{"compound": "Au7Pd2In2", "space_group": "Immm, No. 71", "method": "optB88-vdW", "DOS within ~0.4 eV of EF [states/eV per atom]": 0.315}
{"compound": "K2CaPbI6", "space_group": "Fm-3m, No. 225", "method": "MACE-MPA-0 (machine-learned potential)", "remark": "without LO-TO splitting", "highest Γ-point phonon frequency [1/cm]": 158}
{"compound": "MgCd3O4", "space_group": "P-4m2, No. 115", "method": "MACE-MPA-0 (machine-learned potential)", "mean atomic volume [Å³ per atom]": 15.7}
{"compound": "CeCuHf2N4", "space_group": "Cmcm, No. 63", "system": "+2.4% biaxial strain in the (001) plane, other dimensions held", "method": "DFT-PBEsol", "net magnetic moment μ [μ_B/atom]": 0.06}
{"compound": "SrCu2O4", "space_group": "I41/a, No. 88", "system": "+1.2% shear strain between [110] and [001]", "method": "DFT-PBEsol", "remark": "doubtful: two programs disagree under PBEsol", "conduction-band effective mass [m0]": 7.36}
{"compound": "SrCaNi2Al6", "space_group": "Amm2", "method": "DFT-HSE06", "mean atomic volume [Å³ per atom]": 19.1}
{"compound": "Ba3C", "space_group": "Cmme, No. 67", "method": "DFT-PBEsol", "remark": "without LO-TO splitting", "highest Γ-point phonon frequency [1/cm]": 372}
{"compound": "Mn2TiS4", "space_group": "Cm", "method": "PET-OMat-S (machine-learned potential)", "mean atomic volume [Å³ per atom]": 15.7}
{"compound": "BaCaCu4O6", "space_group": "P21/m, No. 11", "method": "BEEF-vdW", "mean atomic volume [Å³ per atom]": 15.1}
{"compound": "Sr5PbSe6", "space_group": "P-31m, No. 162", "method": "DFT-r2SCAN", "ρ [g/cm^3]": 4.981, "mean nearest-neighbour distance [Å]": 3.146, "unit-cell parameter a [Å]": 7.536, "unit-cell edge length c [Å]": 7.586, "mean bond length between the Se site and its 6 nearest neighbours [Å]": 3.148}
{"compound": "LiNbO3-type ZnSnO3", "space_group": "R3c", "system": "+2.4% uniaxial strain along [1-100]", "method": "DFT-HSE06", "calculated minimum direct band gap [eV]": 3.039, "hole effective mass (harmonic mean over directions) [m0]": 2.724, "strain energy per atom [meV/atom]": 4.667, "uniaxial stress (+ tensile, − compressive) [GPa]": 5.656, "experimental value": "unstrained ZnSnO3 (R3c): band gap = 3.4 eV"}
{"compound": "Li10SiP2Se12", "space_group": "P42mc", "system": "+0.5% uniaxial strain along [100]", "method": "DFT-HSE06", "calculated E_gap [eV]": 2.45}
{"compound": "La5Pb2O12", "space_group": "C2/m, No. 12", "method": "r2SCAN+rVV10", "ΔHf [eV atom⁻¹]": -2.78}
{"compound": "CsSe3", "space_group": "P-1", "method": "EV93", "hole effective mass (harmonic mean over directions) [m0]": 2.225}
{"compound": "ytterbium(II) iodide (YbI2)", "space_group": "Pnma, No. 62", "method": "MGGAC", "remark": "4f levels left out", "hole effective mass (harmonic mean over directions) [m0]": 0.746}
{"compound": "MnFe6Al5", "space_group": "Cmmm, No. 65", "system": "-1% biaxial strain in the (001) plane", "method": "DFT-PBEsol", "d_max from Mn to its first coordination shell [Å]": 2.423, "εzz (z normal to the (001) plane) [%]": 0.987}
{"compound": "Pt5Cu", "space_group": "P-62m, No. 189", "method": "DFT-r2SCAN", "DOS within ~0.2 eV of EF [states/eV per atom]": 1.565, "relative energy E_rel (reference: Cmmm structure) [meV/atom]": 98.49}
{"compound": "CdHgZn3Se5", "space_group": "Imm2", "system": "+2% biaxial strain in the (001) plane", "method": "HSE03", "calculated E_gap [eV]": 1.29}
{"compound": "C16H6Cl2N4", "space_group": "P21/c, No. 14", "system": "at 6 GPa", "method": "rVV10", "hole effective mass (harmonic mean over directions) [m0]": 1.648}
{"compound": "MgAl2SnO6", "space_group": "P-3m1, No. 164", "method": "HSE06+D3", "calculated minimum direct band gap [eV]": 1.652, "median energy of optical excitations [eV]": 12.74}
{"compound": "Zr3ZnIn2", "space_group": "P4/mmm, No. 123", "method": "DFT (LDA)", "mean atomic volume [Å³ per atom]": 19.3}
{"compound": "Ag2InSn", "space_group": "P21/m", "method": "optB86b-vdW", "calculated E_gap [eV]": 0.00}
{"compound": "Ti3Pd2Ni2P4", "space_group": "Pm, No. 6", "method": "DFT-r2SCAN", "DOS within ~0.4 eV of EF [states/eV per atom]": 0.401}
{"compound": "Au8Ag", "space_group": "I4/mmm, No. 139", "system": "+1% uniaxial strain along [110]", "method": "DFT-HSE06", "calculated E_gap [eV]": 0.00}